DFT results

When the etch step *TiF + *F → TiF2(g) (the Ti is an adatom, and takes F from the terrace) on Ti(0001) with 7.6×10¹⁴ cm⁻² F adsorbed on the terrace (1.19 nm² cell) is calculated with r2SCAN+rVV10 (remark: not checked against measurements; r2SCAN+rVV10's magnetism here may be an artefact; the initial surface has a lower form), the activation energy barrier is 0.61 eV.
When the surface reaction HCN* → CH* + N* on the Al-terminated γ-TiAl(110) surface is calculated with RPBE//rev-vdW-DF2 (remark: not checked against measurements), the reaction energy for separately adsorbed reactants and products is -1.13 eV.
We ran HSE on B on Si's site next to Sn on Si's site in α-quartz SiO2 [P3221] (charge 0, spin 1/2, about C1 symmetry, nucleus: Sn with 4 O at 1.90 to 1.97 Å, part of the defect, 1.97 Å from the atom with the most spin) and found that its site spin magnetisation (Voronoi-cell integration) is -0.001 electrons, its atomic s spin population ρ_s (PAW sphere) is -0.004 electrons, its p-orbital spin population in the atom's PAW sphere is -0.005 electrons, its atomic d spin population ρ_d (PAW sphere) is 0.007 electrons and its f-projected spin magnetization within the atom's PAW sphere is 0.003 electrons.
We ran RPBE//rev-vdW-DF2 on the fragmentation of surface-bound Mo((CH3)3CN)2 into the adsorbates Mo((CH3)3CN) and (CH3)3CN on the molybdenum (110) face (remark: this method puts whole depositions too far uphill; a ligand is bound by another atom than usual; a bond is so stretched that an adsorbate may be little more than its pieces) and found that its reaction energy for separately adsorbed reactants and products is -0.63 eV.
We ran ωB97M-V//ωB97X-D3(BJ) on the gas-phase dissociation AlCl2(OH) → AlCl(OH) + Cl (remark: not checked against measurements) and found that its energy required to break the bond at T = 0 K is 5.09 eV.
We ran HSE06 + transition-state theory with a kT/h prefactor on a Si dangling bond (backed by three O) near the interface of SiO2 on Si(001) (model 2) (2.6 Å into the amorphous SiO2 from interface 1, total charge 0, reaction: Si• + H2 → Si-H + H) (remark: one path at one site in one model; the products have a lower arrangement; this method missed its lab check) and found that its log10 k_r (s⁻¹, ZPE-corrected, T = 125 °C) is 10.2 and its log10 k_r (s⁻¹, ZPE-corrected, T = 400 °C) is 11.5.
We ran DD-RSH-CAM on zinc on the yttrium site (Zn_Y) in cubic Y2O3 [Ia-3] (on the 24d site with 6 O neighbours at a mean 2.28 Å) and found that its nearest-neighbor Zn-O distance (charge state +2) is 2.00 Å, its Zn off-site displacement, q = +2 is 0.63 Å, its nearest-neighbor Zn-O distance (charge state +1) is 1.97 Å, its Zn off-site displacement, q = +1 is 0.58 Å, its nearest-neighbor Zn-O distance (charge state 0) is 2.01 Å and its Zn off-site displacement, q = 0 is 0.24 Å.
We ran PBE0-D3(BJ)//ωB97X-D3(BJ) on the process GeCl3(NiPr2)(g) + e⁻ → GeCl3(g) + NiPr2⁺(g, rearranged) + 2e⁻ (remark: not checked against measurements) and found that its thermochemical threshold at 0 K is 8.03 eV.
We ran PBE0-D3(BJ) on r2SCAN+rVV10 geometries on the reaction Hf-N + HF → Hf-F + H-N of one molecule with one Hf-N bond in amorphous Hf2Si2O5N2 (at one 2.09 Å bond picked for a low transition state, with the attacked Hf bonded to 3 O and 3 N, and the leaving N to 1 Si and 2 Hf at angles of 111° and 122° to the bond) (remark: a learned potential made the glass; the molecule falls apart with no barrier; the attacked bond doesn't fully break) and found that its theoretical Γ-point electronic gap of the cell in the reaction's final state is 5.02 eV.
We ran r2SCAN with a full core hole on an O atom (neighbours Zn at 1.93 Å (which has 4 O), Zn at 1.98 Å (4 O), Zn at 2.00 Å (5 O), Zn at 2.18 Å (5 O)) in amorphous indium-zinc oxide (1:3 In:Zn) (defect-free, quenched sample 2, 1 eV broadening, energy scale calibrated to ZnO's measured peak) (remark: not checked against measurements; a learned potential made the glass) and found that its O K-edge absorption cross section at the 1st of 2 peaks is 0.91 Mb and its σ_peak (O K-edge, 2nd of 2 peaks) is 0.96 Mb.
When gaseous ZrCl(OH)2⁻ (singlet, anion of: chlorodihydroxozirconium) is calculated with ωB97M-V//ωB97X-D3(BJ), the E(triplet) − E(singlet) is 0.53 eV.
When an O atom (bonded to 3 In and 1 Ga; 3.63 Å from the defect) at an O vacancy (charge 0; the missing O was bonded to 2 In and 1 Ga; nearest metals Ga at 1.6 Å, In at 2.0 Å, In at 2.6 Å, In at 2.9 Å and In at 3.7 Å) in amorphous indium-gallium oxide (3:1 In:Ga) is calculated with LAK on r2SCAN geometries (remark: such values missed their lab check; a learned potential made the glass), the ¹⁷O QCC (C_Q) is -2.23 MHz.
When ZrO2:Sr (Pca2₁, 3.12% cation-site substitution, 1.56% of O sites vacant for charge balance) ((001) film at -3% biaxial strain, one quasi-random Zr31SrO63 cell, single domain, axis 1 the long one and 3 along the polarization as counted from fluorite) is calculated with r2SCAN+rVV10 (remark: functionals disagree widely), the clamped-ion contribution to the piezoelectric constant e33 is 0.65 C m⁻² and the relaxed-ion minus clamped-ion piezoelectric constant e33 is -1.40 C m⁻².
We ran ωB97X-D3(BJ) on the gas-phase NbBr5···Al(CH3)2Cl adduct formed prior to ligand exchange to NbBr4Cl and Al(CH3)2Br (singlet) and found that its S − S(separated reactants) at 298 K and 1 bar is -169.8 J/(mol K) and its net Hirshfeld charge on the first reactant moiety is 0.29 e.
We ran r2SCAN+rVV10 on a slab model of the antipolar orthorhombic Pbca Hf0.5Zr0.5O2 (100) surface (free-standing, 6 cation layers) (indexed on a 10.0 × 5.2 × 5.1 Å cell, Hf and Zr in alternate planes, 2×1 cell, bare) (remark: not checked against measurements) and found that its average surface M–O_2c bond length is 1.97 Å, its ⟨q_Bader⟩ of surface O_2c is -1.22 e, its average surface M–O_3c bond length is 2.12 Å, its ⟨q_Bader⟩ of surface O_3c is -1.35 e, its average surface M–O_4c bond length is 2.22 Å and its ⟨q_Bader⟩ of surface O_4c is -1.37 e.
We ran r²SCAN on P at a (10-12)[1-210] STGB in hcp Ru (1.46 solute atoms per nm²) (remark: this method missed its lab check) and found that its lowest segregation energy E_seg,min with respect to the most stable solute site in bulk Ru (negative if bound) is -1.50 eV.